Y2Fe2Ga (#71) | r2SCAN meta-GGA | lowest optical phonon at the zone centre (negative if imaginary) 106.9 cm⁻¹
ZnSbTe (#31) | r2SCAN meta-GGA | density of states within about 0.2 eV of the Fermi level 0.395 states/eV per atom | Drude plasma energy (mean over directions) 4.239 eV | resistivity times mean free path, ρλ (mean over directions) 19.36 10⁻¹⁶ Ω m²
TiMoGe4 (#22) | r2SCAN meta-GGA | volume 15.5 Å³ per atom
W2Mo2Te7Se (Pm) | rVV10 | mean electron effective mass 1.01 electron masses
TaHfMo4 (#164), on the lattice of TaNbMo4 | DFT (PBEsol) | resistivity times mean free path, ρλ (along c) 7.372 10⁻¹⁶ Ω m²
CdInAlTe4 (I-4) | r2SCAN meta-GGA | volume 35.0 Å³ per atom
HfTiWPd (#99) | AM05+SOC (remark: doubtful: it includes the strain energy of another functional's geometry) | formation energy -0.33 eV per atom
SrCaPb2O6 (#26) | r2SCAN meta-GGA | lattice constant a 8.271 Å | lattice constant b 5.763 Å | lattice constant c 5.969 Å | density 7.448 g/cm³ | mean distance to the nearest neighbour 2.221 Å
Ti2CuPd5 (#139), -3.6% biaxial strain in the (001) plane | DFT (PBEsol) | spin polarisation near the Fermi level 42.58 % | largest spin moment on one atom 0.374 μB | energy relative to the unstrained cell 34.43 meV/atom | mean in-plane stress, positive in tension -11.71 GPa
RbPdO6Br (#149) | r2SCAN meta-GGA | lowest optical phonon at the zone centre (negative if imaginary) 69.33 cm⁻¹ | mean electronic relative permittivity 4.429 | long-wavelength refractive index (mean over directions) 2.105
NiPdZn5 (#123) | MACE-MPA-0 (machine-learned potential) (remark: doubtful: it relaxed to a cell whose proportions differ from the given one's by over 8%) | shear modulus (Hill average) 21.87 GPa | Young's modulus (Hill average) 60.77 GPa | elastic constant C11 125.4 GPa | elastic constant C12 59.27 GPa | elastic constant C13 89.02 GPa | elastic constant C33 102.2 GPa
ZnHg4SSeTe3 (#8), on the lattice of CdHg4SSeTe3 | DFT (PBEsol) | lowest optical phonon at the zone centre (negative if imaginary) 21.66 cm⁻¹